Calculated properties

According to r²SCAN, Au2 Cd1 In2 (P63/mmc, No. 194) has a bulk modulus B of 76 GPa.
According to r2SCAN+rVV10, Ir1 La5 Pb2 (Pbam, No. 55) has a bulk modulus B of 48 GPa.
According to r²SCAN, Ta2Al4C5 (R-3m) has a bulk modulus B of 223 GPa.
According to r²SCAN, Ba24 Cr7 O48 Te1 (Cm, No. 8) has a bulk modulus B of 37 GPa.